Simulation summary

According to PW91, Mg$_2$O$_2$SbSc (I4/mmm) (at 4 GPa) has a density of states within about 0.2 eV of the Fermi energy of 0.024 states/eV per atom.